Computed values

HISS run on Co4BC in Fdd2 finished: volume = 8.7 Å³ per atom